Formula; Symmetry; Functional; Remark; Result
monoclinic ordered Zr0.5Ti0.5N; C2/m, no. 12; r2SCAN+rVV10; -; electronic density of states near the Fermi level (within about 0.4 eV) 0.384 states/eV per atom
trigonal Sc5FeSe6; P-31m, no. 162; HSE; not the ground state; "electronic density of states near the Fermi level (within about 0.4 eV) 0.357 states/eV per atom; spin polarization ratio near the Fermi energy -8.78 %; largest atomic spin magnetic moment 2.903 μ_B"